{"formula": "Cs2Pd3Se4", "sg": "Fmmm", "xc": "r2SCAN+rVV10", "u_rms(Se) along a at 298 K [Å]": 0.133, "root-mean-square displacement of selenium atoms along b at 298 K [Å]": 0.120, "r.m.s. amplitude of thermal vibration of Se along the c-axis at T = 298 K [Å]": 0.155}
{"formula": "In2VO5", "sg": "Pna2_1", "xc": "r2SCAN+U", "u_rms(In) along a at 298 K [Å]": 0.075, "root-mean-square displacement of indium atoms along b at 298 K [Å]": 0.069, "r.m.s. amplitude of thermal vibration of In along the c-axis at T = 298 K [Å]": 0.063, "u_rms(V) along a at 298 K [Å]": 0.065, "root-mean-square displacement of vanadium atoms along b at 298 K [Å]": 0.066, "r.m.s. amplitude of thermal vibration of V along the c-axis at T = 298 K [Å]": 0.051}
{"formula": "MnGaF5·2H2O", "sg": "Imma", "xc": "r2SCAN+U", "u_rms(O) along a at 298 K [Å]": 0.127, "root-mean-square displacement of oxygen atoms along b at 298 K [Å]": 0.216, "r.m.s. amplitude of thermal vibration of O along the c-axis at T = 298 K [Å]": 0.120, "u_rms(H) along a at 298 K [Å]": 0.162, "root-mean-square displacement of hydrogen atoms along b at 298 K [Å]": 0.235, "r.m.s. amplitude of thermal vibration of H along the c-axis at T = 298 K [Å]": 0.177}
{"formula": "strontium thiocyanate (Sr(SCN)2)", "sg": "C2/c", "xc": "r2SCAN", "u_rms(N) along a at 298 K [Å]": 0.161, "root-mean-square displacement of nitrogen atoms along b at 298 K [Å]": 0.128, "r.m.s. amplitude of thermal vibration of N along the c-axis at T = 298 K [Å]": 0.135, "u_rms(S) along a at 298 K [Å]": 0.135, "root-mean-square displacement of sulfur atoms along b at 298 K [Å]": 0.139, "r.m.s. amplitude of thermal vibration of S along the c-axis at T = 298 K [Å]": 0.212}
{"formula": "Ca2NiTeO6", "sg": "P2_1/c", "xc": "r2SCAN+U", "u_rms(Te) along a at 298 K [Å]": 0.054, "root-mean-square displacement of tellurium atoms along b at 298 K [Å]": 0.053, "r.m.s. amplitude of thermal vibration of Te along the c-axis at T = 298 K [Å]": 0.054, "u_rms(O) along a at 298 K [Å]": 0.080, "root-mean-square displacement of oxygen atoms along b at 298 K [Å]": 0.081, "r.m.s. amplitude of thermal vibration of O along the c-axis at T = 298 K [Å]": 0.081}
{"formula": "dirubidium disulfide (Rb2S2)", "sg": "Immm", "xc": "r2SCAN+rVV10", "u_rms(Rb) along a at 298 K [Å]": 0.188, "root-mean-square displacement of rubidium atoms along b at 298 K [Å]": 0.167, "r.m.s. amplitude of thermal vibration of Rb along the c-axis at T = 298 K [Å]": 0.161, "u_rms(S) along a at 298 K [Å]": 0.191, "root-mean-square displacement of sulfur atoms along b at 298 K [Å]": 0.153, "r.m.s. amplitude of thermal vibration of S along the c-axis at T = 298 K [Å]": 0.172}
{"formula": "diruthenium trisilicide (Ru2Si3)", "sg": "Pbcn", "xc": "r2SCAN", "u_rms(Ru) along a at 298 K [Å]": 0.050, "root-mean-square displacement of ruthenium atoms along b at 298 K [Å]": 0.052, "r.m.s. amplitude of thermal vibration of Ru along the c-axis at T = 298 K [Å]": 0.048, "u_rms(Si) along a at 298 K [Å]": 0.085, "root-mean-square displacement of silicon atoms along b at 298 K [Å]": 0.088, "r.m.s. amplitude of thermal vibration of Si along the c-axis at T = 298 K [Å]": 0.069}
{"formula": "Ba2LaF6", "sg": "Immm", "xc": "r2SCAN", "u_rms(Ba) along a at 298 K [Å]": 0.098, "root-mean-square displacement of barium atoms along b at 298 K [Å]": 0.086, "r.m.s. amplitude of thermal vibration of Ba along the c-axis at T = 298 K [Å]": 0.090, "u_rms(La) along a at 298 K [Å]": 0.071, "root-mean-square displacement of lanthanum atoms along b at 298 K [Å]": 0.110, "r.m.s. amplitude of thermal vibration of La along the c-axis at T = 298 K [Å]": 0.082}
{"formula": "GaAlTeO6", "sg": "P42nm", "xc": "r2SCAN", "r.m.s. amplitude of thermal vibration of Ga along the c-axis at T = 298 K [Å]": 0.049, "298 K rms displacement ⟨u_⊥c²⟩^(1/2) of gallium atoms [Å]": 0.060, "r.m.s. amplitude of thermal vibration of Al along the c-axis at T = 298 K [Å]": 0.051, "298 K rms displacement ⟨u_⊥c²⟩^(1/2) of aluminum atoms [Å]": 0.060, "r.m.s. amplitude of thermal vibration of Te along the c-axis at T = 298 K [Å]": 0.041, "298 K rms displacement ⟨u_⊥c²⟩^(1/2) of tellurium atoms [Å]": 0.047}
{"formula": "Sr2InOsO6", "sg": "P21/c", "xc": "r2SCAN", "u_rms(Sr) along a at 298 K [Å]": 0.084, "root-mean-square displacement of strontium atoms along b at 298 K [Å]": 0.087, "r.m.s. amplitude of thermal vibration of Sr along the c-axis at T = 298 K [Å]": 0.084, "u_rms(In) along a at 298 K [Å]": 0.061, "root-mean-square displacement of indium atoms along b at 298 K [Å]": 0.060, "r.m.s. amplitude of thermal vibration of In along the c-axis at T = 298 K [Å]": 0.062}
{"formula": "ZrNbO4F", "sg": "P222_1", "xc": "r2SCAN", "u_rms(Zr) along a at 298 K [Å]": 0.059, "root-mean-square displacement of zirconium atoms along b at 298 K [Å]": 0.063, "r.m.s. amplitude of thermal vibration of Zr along the c-axis at T = 298 K [Å]": 0.076, "u_rms(Nb) along a at 298 K [Å]": 0.073, "root-mean-square displacement of niobium atoms along b at 298 K [Å]": 0.060, "r.m.s. amplitude of thermal vibration of Nb along the c-axis at T = 298 K [Å]": 0.059}
{"formula": "ordered Ba0.8Sr0.2O", "sg": "I4/m", "xc": "r2SCAN", "r.m.s. amplitude of thermal vibration of Ba along the c-axis at T = 298 K [Å]": 0.093, "298 K rms displacement ⟨u_⊥c²⟩^(1/2) of barium atoms [Å]": 0.097, "r.m.s. amplitude of thermal vibration of Sr along the c-axis at T = 298 K [Å]": 0.110, "298 K rms displacement ⟨u_⊥c²⟩^(1/2) of strontium atoms [Å]": 0.087, "r.m.s. amplitude of thermal vibration of O along the c-axis at T = 298 K [Å]": 0.119, "298 K rms displacement ⟨u_⊥c²⟩^(1/2) of oxygen atoms [Å]": 0.111}
{"formula": "Ca2AlTiSi2O9F", "sg": "P1", "xc": "r2SCAN", "u_rms(O) along a at 298 K [Å]": 0.075, "root-mean-square displacement of oxygen atoms along b at 298 K [Å]": 0.073, "r.m.s. amplitude of thermal vibration of O along the c-axis at T = 298 K [Å]": 0.085, "u_rms(F) along a at 298 K [Å]": 0.083, "root-mean-square displacement of fluorine atoms along b at 298 K [Å]": 0.084, "r.m.s. amplitude of thermal vibration of F along the c-axis at T = 298 K [Å]": 0.064}
{"formula": "La6TaO12", "sg": "R-3", "xc": "r2SCAN", "r.m.s. amplitude of thermal vibration of La along the c-axis at T = 298 K [Å]": 0.075, "298 K rms displacement ⟨u_⊥c²⟩^(1/2) of lanthanum atoms [Å]": 0.081, "r.m.s. amplitude of thermal vibration of Ta along the c-axis at T = 298 K [Å]": 0.066, "298 K rms displacement ⟨u_⊥c²⟩^(1/2) of tantalum atoms [Å]": 0.067, "r.m.s. amplitude of thermal vibration of O along the c-axis at T = 298 K [Å]": 0.093, "298 K rms displacement ⟨u_⊥c²⟩^(1/2) of oxygen atoms [Å]": 0.093}
{"formula": "Cu2Ga2Te3Se", "sg": "C2", "xc": "r2SCAN+rVV10", "u_rms(Cu) along a at 298 K [Å]": 0.124, "root-mean-square displacement of copper atoms along b at 298 K [Å]": 0.124, "r.m.s. amplitude of thermal vibration of Cu along the c-axis at T = 298 K [Å]": 0.126, "u_rms(Ga) along a at 298 K [Å]": 0.104, "root-mean-square displacement of gallium atoms along b at 298 K [Å]": 0.107, "r.m.s. amplitude of thermal vibration of Ga along the c-axis at T = 298 K [Å]": 0.106}
{"formula": "CaLaAgF6", "sg": "P3", "xc": "r2SCAN", "r.m.s. amplitude of thermal vibration of Ag along the c-axis at T = 298 K [Å]": 0.464, "298 K rms displacement ⟨u_⊥c²⟩^(1/2) of silver atoms [Å]": 0.100, "r.m.s. amplitude of thermal vibration of Ca along the c-axis at T = 298 K [Å]": 0.085, "298 K rms displacement ⟨u_⊥c²⟩^(1/2) of calcium atoms [Å]": 0.094, "r.m.s. amplitude of thermal vibration of La along the c-axis at T = 298 K [Å]": 0.069, "298 K rms displacement ⟨u_⊥c²⟩^(1/2) of lanthanum atoms [Å]": 0.082}
{"formula": "Au2InGaO6", "sg": "C2/c", "xc": "r2SCAN", "u_rms(Ga) along a at 298 K [Å]": 0.066, "root-mean-square displacement of gallium atoms along b at 298 K [Å]": 0.066, "r.m.s. amplitude of thermal vibration of Ga along the c-axis at T = 298 K [Å]": 0.078, "u_rms(O) along a at 298 K [Å]": 0.073, "root-mean-square displacement of oxygen atoms along b at 298 K [Å]": 0.085, "r.m.s. amplitude of thermal vibration of O along the c-axis at T = 298 K [Å]": 0.105}
{"formula": "SrLaCuS3", "sg": "Pnma", "xc": "r2SCAN", "u_rms(Cu) along a at 298 K [Å]": 0.105, "root-mean-square displacement of copper atoms along b at 298 K [Å]": 0.118, "r.m.s. amplitude of thermal vibration of Cu along the c-axis at T = 298 K [Å]": 0.113, "u_rms(S) along a at 298 K [Å]": 0.088, "root-mean-square displacement of sulfur atoms along b at 298 K [Å]": 0.089, "r.m.s. amplitude of thermal vibration of S along the c-axis at T = 298 K [Å]": 0.090}
{"formula": "calcium zirconium borate (CaZr(BO3)2)", "sg": "R-3", "xc": "r2SCAN", "r.m.s. amplitude of thermal vibration of Ca along the c-axis at T = 298 K [Å]": 0.081, "298 K rms displacement ⟨u_⊥c²⟩^(1/2) of calcium atoms [Å]": 0.087, "r.m.s. amplitude of thermal vibration of Zr along the c-axis at T = 298 K [Å]": 0.073, "298 K rms displacement ⟨u_⊥c²⟩^(1/2) of zirconium atoms [Å]": 0.066, "r.m.s. amplitude of thermal vibration of B along the c-axis at T = 298 K [Å]": 0.083, "298 K rms displacement ⟨u_⊥c²⟩^(1/2) of boron atoms [Å]": 0.072}
{"formula": "Ce2SiO4Te", "sg": "Pbcm", "xc": "r2SCAN+U", "u_rms(O) along a at 298 K [Å]": 0.082, "root-mean-square displacement of oxygen atoms along b at 298 K [Å]": 0.087, "r.m.s. amplitude of thermal vibration of O along the c-axis at T = 298 K [Å]": 0.083, "u_rms(Te) along a at 298 K [Å]": 0.077, "root-mean-square displacement of tellurium atoms along b at 298 K [Å]": 0.099, "r.m.s. amplitude of thermal vibration of Te along the c-axis at T = 298 K [Å]": 0.089}
{"formula": "La3BeAlS7", "sg": "P6_3", "xc": "r2SCAN", "r.m.s. amplitude of thermal vibration of S along the c-axis at T = 298 K [Å]": 0.094, "298 K rms displacement ⟨u_⊥c²⟩^(1/2) of sulfur atoms [Å]": 0.093}
{"formula": "AgCu2AsTe4", "sg": "I-42m", "xc": "r2SCAN+rVV10", "r.m.s. amplitude of thermal vibration of Ag along the c-axis at T = 298 K [Å]": 0.150, "298 K rms displacement ⟨u_⊥c²⟩^(1/2) of silver atoms [Å]": 0.160, "r.m.s. amplitude of thermal vibration of Cu along the c-axis at T = 298 K [Å]": 0.150, "298 K rms displacement ⟨u_⊥c²⟩^(1/2) of copper atoms [Å]": 0.146, "r.m.s. amplitude of thermal vibration of As along the c-axis at T = 298 K [Å]": 0.108, "298 K rms displacement ⟨u_⊥c²⟩^(1/2) of arsenic atoms [Å]": 0.114}
{"formula": "BaSiP2", "sg": "C2/c", "xc": "r2SCAN+rVV10", "u_rms(P) along a at 298 K [Å]": 0.105, "root-mean-square displacement of phosphorus atoms along b at 298 K [Å]": 0.105, "r.m.s. amplitude of thermal vibration of P along the c-axis at T = 298 K [Å]": 0.093}
{"formula": "olivine-type Mg2SiS4", "xc": "r2SCAN", "u_rms(Mg) along a at 298 K [Å]": 0.106, "root-mean-square displacement of magnesium atoms along b at 298 K [Å]": 0.107, "r.m.s. amplitude of thermal vibration of Mg along the c-axis at T = 298 K [Å]": 0.103, "u_rms(Si) along a at 298 K [Å]": 0.086, "root-mean-square displacement of silicon atoms along b at 298 K [Å]": 0.087, "r.m.s. amplitude of thermal vibration of Si along the c-axis at T = 298 K [Å]": 0.074}